Computed values

When the reactant complex of the gas-phase abstraction Rh(EtCp)(CO)2 + CH3 → Rh(cyclo[C(CH2CH2)CHCHCHCH])(CO)2 + CH4 (doublet spin state) is calculated with ωB97X-D3(BJ), the length of the C–H bond that is cleaved in the reaction is 1.10 Å, the Mayer bond index of the C-H bond that the reaction cleaves is 0.97, the C-H internuclear distance for the bond formed in going from reactants to products is 2.89 Å and the Mayer bond index of the C-H bond that the reaction creates is 0.02.
We ran r2SCAN+rVV10 on one cobalt adatom on a 1×1 commensurate silver overlayer two atomic layers thick on Ru(0001) (remark: not checked against measurements; a lower site may have been missed; the adatom is metastable, as it's lower once it enters or rearranges the surface; it may sink or react before it hops; the adatom is partly embedded, or the surface buckles under it; the added element's arrangement is assumed) and found that its hopping barrier along the easiest diffusion direction is 0.145 eV.
We ran r²SCAN on an O atom (bonded to 2 Ga and 1 Zn; 2.67 Å from the defect) at an O vacancy holding two H (charge 0; as two H on metals; the missing O was bonded to 2 Ga and 1 Zn; nearest metals Ga at 1.7 Å, Ga at 2.9 Å, Ga at 3.1 Å, Zn at 3.6 Å and Ga at 3.7 Å) in amorphous Ga-Zn-O with Ga:Zn = 1:1 (remark: not checked against measurements; a learned potential made the glass; includes a lasting rearrangement of the glass; with the core hole its sign may differ) and found that its initial-state O 1s core-level binding energy shift relative to the O average in the defect-free film is -0.28 eV and its ΔEB(O 1s, initial state) with respect to the same site in the defect-free cell is -0.39 eV.
We ran HSE06+D3(BJ) on an interstitial O atom close to the interface of amorphous HfO₂ with single-layer WS₂ (0.3 Å into the monolayer WS2 from interface 1, bonded to 3 Hf at charge +1, bonded to 3 Hf at charge -2) (remark: one site in one model; its depth differs with its charge) and found that its integrated spin density in charge state -2 is 0.00 μB, its shortest interatomic distance from the O atom to a bonded neighbour, Hf, charge state -2 is 2.063 Å and its IAO charge on the oxygen atom (q = -2) is -0.77 e.
When a Zr-on-Al substitution (Zr_Al) in wurtzite AlN (charge -1, spin 1, about C3v symmetry, nucleus: Al with 4 N at 1.85 to 1.92 Å, 3.35 Å from the atom with the most spin, mean of 3 alike) is calculated with HSE (remark: the isotropic part lacks core polarization), the isotropic ²⁷Al HFCC is 3.86 MHz and the axial part b of the aluminum-27 hyperfine interaction (A∥ = A_iso + 2b) is 0.26 MHz.
When Pt at the Σ3 (111)[11̄0] symmetric tilt grain boundary of bcc Mo (one impurity atom per 0.69 nm²) is calculated with GGA-PBEsol (remark: only its sign in r2SCAN was checked against measurements), the effect of solute on work of separation, per solute atom, Rice-Wang (positive = cohesion-enhancing, negative = embrittling), ground-state solute site on either fracture surface is 0.11 eV.
When aqueous-phase scission of the germanium–oxygen bond in Ge(OH)₃-OGe(OH)₃ (a molecular model for GeO₂) by HF (associative attack at 1 molar etchant, with 2 more water molecules included explicitly) is calculated with ωB97M-V/C-PCM//B3LYP-D4 (remark: this method missed its lab check), the ΔG‡ at 25 °C (maximum rise in G from the reactants or any prior minimum) is 47.9 kJ/mol and the log10 of the pseudo-first-order Eyring rate constant per bond in s⁻¹ at 25 °C and 1 mol/L etchant is 4.4.
When the dimer-reconstructed Ge(100)-(2×1) surface, each dimer atom capped by one H, after uptake of 0.8 HCl nm⁻² (cell area 1.28 nm²) is calculated with r2SCAN+rVV10 (remark: a rebuilt layer, which a real surface needn't reach; this method missed its lab check on level shifts), the highest occupied energy level in the top half of the slab with respect to vacuum is -5.24 eV and the CBM of the slab's upper half vs. vacuum is -3.69 eV.
When a Zn atom (bonded to 4 O; 2.36 Å from the defect) at interstitial H (charge +1; as a hydroxyl; nearest metals Zn at 2.2 Å, Zn at 2.4 Å, Zn at 2.5 Å, Zn at 2.6 Å and Zn at 3.0 Å) in amorphous In-Zn-O with In:Zn = 1:5 is calculated with r²SCAN (remark: not checked against measurements; a learned potential made the glass; includes a lasting rearrangement of the glass; without the cell's charged background, about 0.2 eV higher per unit of positive charge; with the core hole its sign may differ), the initial-state Zn 1s core-level binding energy shift relative to the Zn average in the defect-free film is -0.05 eV and the ΔEB(Zn 1s, initial state) with respect to the same site in the defect-free cell is -0.23 eV.
When Pd on Ga's site in wurtzite GaN in P63mc (charge 0, spin 3/2, about C3v symmetry, nucleus: Ga with 4 N at 1.93 to 1.95 Å, 3.2 Å from the atom with the most spin, mean of 3 alike) is calculated with DD-PBE0 on HSE06 geometries (remark: the isotropic part lacks core polarization), the Fermi contact term for ⁶⁹Ga is -6.81 MHz and the anisotropic part (A∥ − a_iso)/2 of the ⁶⁹Ga hyperfine interaction is 0.85 MHz.
When an In atom (neighbours O at 2.04, 2.15, 2.16, 2.21 and 2.24 Å; nearest metal Zn at 3.15 Å; 2.49 Å from the defect) at an O vacancy (charge +2; the missing O was bonded to 3 In and 1 Zn; nearest metals Zn at 2.0 Å, In at 2.4 Å, In at 2.5 Å, In at 2.6 Å and In at 3.3 Å) in amorphous In-Zn-O with In:Zn = 2:1 is calculated with LAK ΔSCF on r2SCAN geometries (remark: not checked against measurements; a learned potential made the glass; without the cell's charged background, about 0.2 eV higher per unit of positive charge), the In 3d BE shift vs. mean In BE of the defect-free film is 0.22 eV.
We ran rev-vdW-DF2 on adsorbed Si₃H₈ → adsorbed SiH₃SiHSiH₃ + adsorbed H on Ni/Si-terminated NiSi(111) bearing 1.3 iPr-amd ligands per nm² (1.54 nm² cell, iPr-amd: N,N'-diisopropylacetamidinate) (remark: a lower path, on which other bonds change too, may exist) and found that its Si–H distance in the transition state, breaking bond is 2.12 Å, its magnitude of the TS imaginary frequency with the slab atoms held fixed is 289 1/cm, its net adsorbate charge at the transition state from Bader analysis is -0.18 e and its ZPE correction to the forward barrier is -0.06 eV.
When the reaction WF5* → WF4* + F* (further dissociation; following WF6 → WF5* + F*; the grafted W is bonded to one Pt of the surface) on bare Pt(111) (1.07 nm² cell) is calculated with RPBE//r2SCAN+rVV10 (remark: not checked against measurements; its electronic state is in doubt), the Ea is 1.13 eV and the reverse barrier is 0.13 eV.
When the band of the bend of CH bonded to two C and Hf (the 6th highest in wavenumber of 6 such; 3 modes per cell) at the reacting site before the step O-H* + (O)2Hf(C5H5)(NMe2)* → (O)3Hf(C5H5)* + HNMe2 (earlier: HfCp(NMe2)3 binds at O-H and loses NMe2 as HNMe2, then the grafted group loses NMe2 as HNMe2 to another O-H) on amorphous SiO₂ with a surface OH density of 4.1 nm⁻² (simulation cell of 1.5 nm²) is calculated with GGA-PBEsol (remark: not checked against measurements; one small patch, and a learned potential made the glass), the per-cell infrared absorption intensity for light polarized normal to the surface is 120 km/mol.
We ran r²SCAN on an O atom (bonded to 2 In and 2 Ga; 2.57 Å from the defect) at an O vacancy holding two H (charge 0; as two H on metals; the missing O was bonded to 4 In; nearest metals In at 2.2 Å, In at 2.2 Å, In at 2.3 Å, In at 2.4 Å and Ga at 3.7 Å) in amorphous In-Ga-O with In:Ga = 2:1 (remark: such values missed their lab check; a learned potential made the glass) and found that its ¹⁷O quadrupolar coupling constant C_Q is 3.35 MHz and its η (EFG) is 0.52.
When the reaction Cu(hfac)(vtms)* → Cu(vtms)* + hfac* on Al-terminated θ-CuAl2(001) precovered with 5.5 C2H5 per nm² (1.83 nm² cell, hfac: hexafluoroacetylacetonate, vtms: vinyltrimethylsilane, SiC5H12) is calculated with harmonic transition-state theory on rev-vdW-DF2 (remark: this method missed its lab check on clean surfaces' barriers; the surface itself rearranges; the layer rearranges into a higher form than its reference, and a lower one may exist; any barrier to entering the layer is left out; no saddle was found on the path; may be too fast, as any rise to the separated fragments isn't counted), the common logarithm of the reaction probability per surface collision from the gas phase at 300 °C, layer blocking not included is -10.1.
We ran HSE06 on r2SCAN geometries on an In atom (bonded to 5 O at 2.10 to 2.23 Å) in amorphous In-Ga-Zn oxide (In:Ga:Zn = 5:1:6) (defect-free, quenched sample 7) (remark: such values missed their lab check, which had only other elements; a learned potential made the glass) and found that its C_Q(¹¹⁵In) is 180 MHz.
We ran r2SCAN on HSE06 geometries on F on O's site next to La on Hf's site in HfZrO4 in Pc (polar orthorhombic phase, Hf and Zr in alternate (001) planes, charge +1, spin 1/2, on the O site with 1 Hf and 2 Zr at a mean 2.11 Å, about C1 symmetry, nucleus: O with 2 Hf at 2.03 to 2.15 Å and 1 Zr at 2.16 Å, 4.55 Å from the atom with the most spin) (remark: a lower, rearranged state exists; in a test radical the isotropic part was over 25% off the all-electron value) and found that its isotropic ¹⁷O HFCC is -4.97 MHz and its anisotropic ¹⁷O hyperfine coupling constant b (A∥ = a + 2b) is -5.14 MHz.
When the band of the Si-N stretch of NH2 bonded to Hf and Si (the lower in wavenumber of 2 such; 2 modes per cell) at the reacting site before the step N-HfCl2(NH2)* + NH3 → N-HfCl(NH2)2* + HCl (earlier: HfCl4 binds at N-H and loses Cl as HCl, then NH3 replaces the grafted group's Cl with NH2, releasing HCl) on β-Si₃N₄(0001) covered with NH₂ (6.0 nm⁻²) and NH (6.0 nm⁻²) (simulation cell of 1.5 nm²) is calculated with GGA-PBEsol, the ⟨d⟩ of the stretching bonds is 1.775 Å.
When the reactant complex of the gas-phase ligand exchange AlH(C2H5)(CH3) + Zn(C2H5)2 → AlH(C2H5)2 + Zn(C2H5)(CH3) (singlet) is calculated with r2SCAN-D4//ωB97X-D3(BJ) (remark: not checked against measurements), the ΔH(298 K) relative to separated reactants is -100.9 kJ/mol.
We ran HSE06 ΔSCF on r2SCAN+rVV10 geometries on a surface Ga atom (bonded to H and 3 O; 0.1 Å above the adsorbate-free surface's top heavy atom) beside reacted H2 (split into H (on Ga) and H (on O)) on adsorbate-free β-Ga₂O₃(010) (0.73 nm⁻² coverage) (remark: its lab check passed, but had no case like this; the surface is metastable, as it has a lower form; other products may be lower) and found that its Ga 2p3/2 relative binding energy (substrate line set to zero) is -0.85 eV.
We ran GGA-PBEsol on Ni→Al substitution (Ni in place of Al) at the Σ3 (112)[11̄0] symmetric tilt GB in CsCl-structure RhAl (one impurity atom per 0.87 nm²) (remark: not checked against measurements) and found that its effect of solute on work of separation, per solute atom, Rice-Wang (positive = cohesion-enhancing, negative = embrittling), ground-state solute site on either fracture surface is 0.75 eV.
We ran HSE on a N-on-O substitution adjacent to a Ta-on-Hf substitution (N_O–Ta_Hf) in monoclinic HfO₂ (O site with 4 Hf ligands, mean bond length 2.20 Å, net spin moment 1 μB when the charge is -1 and 2 μB when it is -2) (remark: the pair isn't bound at some charges; such barriers missed their lab check, and real ones can be far lower) and found that its classical electron capture barrier at charge -1 from the configuration coordinate diagram is 0.10 eV and its Marcus electron-capture barrier, q = -1 is 0.10 eV.
When an O atom (bonded to 1 In, 1 Ga and 1 Zn; 3.73 Å from the defect) at interstitial H (charge -1; as H on metal; nearest metals In at 1.8 Å, In at 2.2 Å, Zn at 2.4 Å, Ga at 3.1 Å and Ga at 3.3 Å) in a-InGaZnO₄ is calculated with HSE06 on r2SCAN geometries (remark: such values missed their lab check; a learned potential made the glass; usually not the lowest form at this charge; includes a lasting rearrangement of the glass), the ¹⁷O quadrupolar coupling constant C_Q is -3.32 MHz.